Computed values

Calculations on Ta2NbAlB8 (space group P6/mmm) with r2SCAN yield an electric field gradient Vzz at Ta of 9.88 ×10²¹ V/m², a tantalum electric field gradient (EFG) asymmetry parameter of 0.00, an absolute value of eQV_zz/h at the tantalum nucleus of 757 MHz, a highest ν_NQR(Ta) of 162 MHz, an electric field gradient Vzz at Nb of 5.75 ×10²¹ V/m² and a niobium electric field gradient (EFG) asymmetry parameter of 0.00. Calculations on CsAgSrBr4 (space group P2_1/m) with r²SCAN+rVV10 yield an electric field gradient Vzz at Sr of -4.40 ×10²¹ V/m², a strontium electric field gradient (EFG) asymmetry parameter of 0.72, an absolute value of eQV_zz/h at the strontium nucleus of 32.5 MHz and a highest ν_NQR(Sr) of 5.17 MHz. Calculations on Zr5Al3S (space group P6_3/mcm) with r2SCAN yield an electric field gradient Vzz at Al of 1.60 ×10²¹ V/m², an aluminum electric field gradient (EFG) asymmetry parameter of 0.25, an absolute value of eQV_zz/h at the aluminum nucleus of 5.68 MHz, a highest ν_NQR(Al) of 1.68 MHz, an electric field gradient Vzz at S of -3.04 ×10²¹ V/m² and a sulfur electric field gradient (EFG) asymmetry parameter of 0.00. With r2SCAN, we obtain for Sc2Pt2Zn15 (space group R-3m) an electric field gradient Vzz at Sc of -1.53 ×10²¹ V/m², a scandium electric field gradient (EFG) asymmetry parameter of 0.00, an absolute value of eQV_zz/h at the scandium nucleus of 8.11 MHz and a highest ν_NQR(Sc) of 1.74 MHz. With r²SCAN+rVV10, we obtain for KNiPaTe3 (space group P2_1/m) an electric field gradient Vzz at K of -0.60 ×10²¹ V/m², a potassium electric field gradient (EFG) asymmetry parameter of 0.73, an absolute value of eQV_zz/h at the potassium nucleus of 0.868 MHz, a highest ν_NQR(K) of 0.471 MHz, an electric field gradient Vzz at Ni of 4.48 ×10²¹ V/m² and a nickel electric field gradient (EFG) asymmetry parameter of 0.62. With r²SCAN+rVV10, we obtain for Rb2OsO3 (space group P6_3/m) an electric field gradient Vzz at O of 3.56 ×10²¹ V/m², an oxygen electric field gradient (EFG) asymmetry parameter of 0.63, an absolute value of eQV_zz/h at the oxygen nucleus of 2.20 MHz and a highest ν_NQR(O) of 0.619 MHz. With r2SCAN, we obtain for MgAuZn (space group Cmcm) an electric field gradient Vzz at Mg of 0.46 ×10²¹ V/m², a magnesium electric field gradient (EFG) asymmetry parameter of 0.01, an absolute value of eQV_zz/h at the magnesium nucleus of 2.23 MHz, a highest ν_NQR(Mg) of 0.668 MHz, an electric field gradient Vzz at Zn of 8.11 ×10²¹ V/m² and a zinc electric field gradient (EFG) asymmetry parameter of 0.14. With r²SCAN+U, we obtain for RbMnCrF6 (space group P312) an electric field gradient Vzz at Rb of -4.53 ×10²¹ V/m², a rubidium electric field gradient (EFG) asymmetry parameter of 0.00, an absolute value of eQV_zz/h at the rubidium nucleus of 14.6 MHz, a highest ν_NQR(Rb) of 7.31 MHz, an electric field gradient Vzz at Mn of 2.74 ×10²¹ V/m² and a manganese electric field gradient (EFG) asymmetry parameter of 0.00. Calculations on Rh2TaIn (space group Pmmm) with r2SCAN yield an electric field gradient Vzz at Rh of 4.92 ×10²¹ V/m², a rhodium electric field gradient (EFG) asymmetry parameter of 0.70, an electric field gradient Vzz at Ta of 11.3 ×10²¹ V/m², a tantalum electric field gradient (EFG) asymmetry parameter of 0.33, an absolute value of eQV_zz/h at the tantalum nucleus of 868 MHz and a highest ν_NQR(Ta) of 184 MHz. With r2SCAN, we obtain for Mg2TiPt9 (space group P4/mmm) an electric field gradient Vzz at Mg of 0.13 ×10²¹ V/m², a magnesium electric field gradient (EFG) asymmetry parameter of 0.00, an absolute value of eQV_zz/h at the magnesium nucleus of 0.646 MHz, a highest ν_NQR(Mg) of 0.194 MHz, an electric field gradient Vzz at Ti of -0.35 ×10²¹ V/m² and a titanium electric field gradient (EFG) asymmetry parameter of 0.00. Calculations on Ni7CuZn4 (space group P-1) with r2SCAN yield an electric field gradient Vzz at Cu of 1.81 ×10²¹ V/m², a copper electric field gradient (EFG) asymmetry parameter of 0.49, an absolute value of eQV_zz/h at the copper nucleus of 9.62 MHz and a highest ν_NQR(Cu) of 5.00 MHz. Calculations on Rb2RuTe3O12 (space group R-3m) with r2SCAN yield an electric field gradient Vzz at Rb of 0.58 ×10²¹ V/m², a rubidium electric field gradient (EFG) asymmetry parameter of 0.00, an absolute value of eQV_zz/h at the rubidium nucleus of 1.86 MHz, a highest ν_NQR(Rb) of 0.930 MHz, an electric field gradient Vzz at Ru of -15.3 ×10²¹ V/m² and a ruthenium electric field gradient (EFG) asymmetry parameter of 0.00. Calculations on AgCu2F6 (space group C2/m) with r²SCAN+U yield an electric field gradient Vzz at Ag of -17.8 ×10²¹ V/m², a silver electric field gradient (EFG) asymmetry parameter of 0.01, an electric field gradient Vzz at Cu of -22.2 ×10²¹ V/m², a copper electric field gradient (EFG) asymmetry parameter of 0.06, an absolute value of eQV_zz/h at the copper nucleus of 118 MHz and a highest ν_NQR(Cu) of 59.2 MHz. Calculations on Pt6SnBi (space group P4/mmm) with r2SCAN yield an electric field gradient Vzz at Sn of -3.53 ×10²¹ V/m², a tin electric field gradient (EFG) asymmetry parameter of 0.00, an electric field gradient Vzz at Bi of 11.4 ×10²¹ V/m², a bismuth electric field gradient (EFG) asymmetry parameter of 0.00, an absolute value of eQV_zz/h at the bismuth nucleus of 116 MHz and a highest ν_NQR(Bi) of 19.3 MHz. Calculations on MgCoRuP2 (space group I-4m2) with r2SCAN yield an electric field gradient Vzz at Mg of -0.62 ×10²¹ V/m², a magnesium electric field gradient (EFG) asymmetry parameter of 0.00, an absolute value of eQV_zz/h at the magnesium nucleus of 3.01 MHz, a highest ν_NQR(Mg) of 0.902 MHz, an electric field gradient Vzz at Co of -5.46 ×10²¹ V/m² and a cobalt electric field gradient (EFG) asymmetry parameter of 0.00. Calculations on Ba6Bi2ON (space group Fm-3m) with r²SCAN+rVV10 yield an electric field gradient Vzz at Ba of -23.4 ×10²¹ V/m², a barium electric field gradient (EFG) asymmetry parameter of 0.00, an absolute value of eQV_zz/h at the barium nucleus of 134 MHz, a highest ν_NQR(Ba) of 66.9 MHz, an electric field gradient Vzz at Bi of 0.00 ×10²¹ V/m² and an electric field gradient Vzz at O of 0.00 ×10²¹ V/m². Calculations on SbAs3 (space group Pmmn) with r2SCAN yield an electric field gradient Vzz at Sb of -8.32 ×10²¹ V/m², an antimony electric field gradient (EFG) asymmetry parameter of 0.13, an absolute value of eQV_zz/h at the antimony nucleus of 109 MHz and a highest ν_NQR(Sb) of 32.7 MHz. With r2SCAN, we obtain for Ra2MgMoO6 (space group Fm-3m) an electric field gradient Vzz at Ra of 0.00 ×10²¹ V/m², an electric field gradient Vzz at Mg of 0.00 ×10²¹ V/m², an electric field gradient Vzz at Mo of 0.00 ×10²¹ V/m², an electric field gradient Vzz at O of 2.04 ×10²¹ V/m², an oxygen electric field gradient (EFG) asymmetry parameter of 0.00 and an absolute value of eQV_zz/h at the oxygen nucleus of 1.26 MHz. With r2SCAN, we obtain for HfZrPd2Ag2In2 (space group P-4m2) an electric field gradient Vzz at Ag of -0.40 ×10²¹ V/m² and a silver electric field gradient (EFG) asymmetry parameter of 0.00. With r2SCAN, we obtain for Ca2Rh2B (space group C2/c) an electric field gradient Vzz at B of 1.04 ×10²¹ V/m², a boron electric field gradient (EFG) asymmetry parameter of 0.80, an absolute value of eQV_zz/h at the boron nucleus of 1.02 MHz and a highest ν_NQR(B) of 0.560 MHz. Calculations on Mg2In2Sn3 (space group Cmmm) with r2SCAN yield an electric field gradient Vzz at Mg of 0.78 ×10²¹ V/m², a magnesium electric field gradient (EFG) asymmetry parameter of 0.19, an absolute value of eQV_zz/h at the magnesium nucleus of 3.76 MHz, a highest ν_NQR(Mg) of 1.12 MHz, an electric field gradient Vzz at In of -5.31 ×10²¹ V/m² and an indium electric field gradient (EFG) asymmetry parameter of 0.03. With r²SCAN+rVV10, we obtain for Cs2PdI6 (space group Fm-3m) an electric field gradient Vzz at Cs of 0.00 ×10²¹ V/m², an electric field gradient Vzz at Pd of 0.00 ×10²¹ V/m², an electric field gradient Vzz at I of 78.8 ×10²¹ V/m², an iodine electric field gradient (EFG) asymmetry parameter of 0.00, an absolute value of eQV_zz/h at the iodine nucleus of 1312 MHz and a highest ν_NQR(I) of 394 MHz. Calculations on Sc2RhB6 (space group Pbam) with r2SCAN yield an electric field gradient Vzz at Rh of -3.66 ×10²¹ V/m² and a rhodium electric field gradient (EFG) asymmetry parameter of 0.32. Calculations on Rb2SnSi3O9 (space group P6_3/m) with r2SCAN yield an electric field gradient Vzz at Si of 3.35 ×10²¹ V/m² and a silicon electric field gradient (EFG) asymmetry parameter of 0.83. Calculations on V6WMo2 (space group Fmmm) with r2SCAN yield an electric field gradient Vzz at W of 8.54 ×10²¹ V/m², a tungsten electric field gradient (EFG) asymmetry parameter of 0.93, an electric field gradient Vzz at Mo of -2.58 ×10²¹ V/m², a molybdenum electric field gradient (EFG) asymmetry parameter of 0.22, an absolute value of eQV_zz/h at the molybdenum nucleus of 1.37 MHz and a highest ν_NQR(Mo) of 0.408 MHz. With r²SCAN+rVV10, we obtain for CuAgGa2Po2Se2 (space group C2) an electric field gradient Vzz at Po of -65.3 ×10²¹ V/m², a polonium electric field gradient (EFG) asymmetry parameter of 0.68, an electric field gradient Vzz at Se of -18.0 ×10²¹ V/m² and a selenium electric field gradient (EFG) asymmetry parameter of 0.63. Calculations on KBeScS3 (space group Cmcm) with r2SCAN yield an electric field gradient Vzz at K of -1.07 ×10²¹ V/m², a potassium electric field gradient (EFG) asymmetry parameter of 0.71, an absolute value of eQV_zz/h at the potassium nucleus of 1.56 MHz, a highest ν_NQR(K) of 0.841 MHz, an electric field gradient Vzz at Be of -0.32 ×10²¹ V/m² and a beryllium electric field gradient (EFG) asymmetry parameter of 0.49. With r2SCAN, we obtain for TaZnAl4 (space group Pmmm) an electric field gradient Vzz at Ta of -22.2 ×10²¹ V/m², a tantalum electric field gradient (EFG) asymmetry parameter of 0.80, an absolute value of eQV_zz/h at the tantalum nucleus of 1703 MHz, a highest ν_NQR(Ta) of 340 MHz, an electric field gradient Vzz at Zn of -5.05 ×10²¹ V/m² and a zinc electric field gradient (EFG) asymmetry parameter of 0.34. With r²SCAN+rVV10, we obtain for Ba2HfAs3 (space group Cmcm) an electric field gradient Vzz at Ba of 8.84 ×10²¹ V/m², a barium electric field gradient (EFG) asymmetry parameter of 0.31, an absolute value of eQV_zz/h at the barium nucleus of 50.4 MHz, a highest ν_NQR(Ba) of 25.6 MHz, an electric field gradient Vzz at Hf of -9.67 ×10²¹ V/m² and a hafnium electric field gradient (EFG) asymmetry parameter of 0.49. Calculations on ordered SnTe0.25Se0.75 (space group Pm) with r²SCAN+rVV10 yield an electric field gradient Vzz at Te of -9.62 ×10²¹ V/m² and a tellurium electric field gradient (EFG) asymmetry parameter of 0.91. With r2SCAN, we obtain for CuV2O6 (space group P-1) an electric field gradient Vzz at Cu of -11.6 ×10²¹ V/m², a copper electric field gradient (EFG) asymmetry parameter of 0.15, an absolute value of eQV_zz/h at the copper nucleus of 61.5 MHz, a highest ν_NQR(Cu) of 30.9 MHz, an electric field gradient Vzz at V of -2.07 ×10²¹ V/m² and a vanadium electric field gradient (EFG) asymmetry parameter of 0.60. Calculations on TlGd(PO4)2 (space group I-4m2) with r2SCAN yield an electric field gradient Vzz at Tl of -9.86 ×10²¹ V/m², a thallium electric field gradient (EFG) asymmetry parameter of 0.00, an electric field gradient Vzz at Gd of -9.76 ×10²¹ V/m², a gadolinium electric field gradient (EFG) asymmetry parameter of 0.00, an absolute value of eQV_zz/h at the gadolinium nucleus of 300 MHz and a highest ν_NQR(Gd) of 150 MHz.